Computed values

compound	space group	case	functional	result
monoclinic Ga2O6Ti7	C2/m, #12	neutral oxygen vacancy, 4i site at (0.31, 0, 0.54), O-rich conditions	r²SCAN	formation enthalpy 5.68 eV
orthorhombic CaP2SrZn	Cmc21, #36	substitutional aluminum impurity at the zinc site, in the growth limit that most favours this defect	r2SCAN with HSE06 band edges	E_form (EF at midgap) 0.33 eV
monoclinic Ba2Cu3S6V (001)	C2/c, #15	terminated by Cu over S, from the bulk band edges	HSE	ionization potential 4.93 eV
Sr2YTaO6	I4/m	(001) surface, ending in YTaO4 over O, from the bulk band edges	HSE	electron affinity (EA) 0.54 eV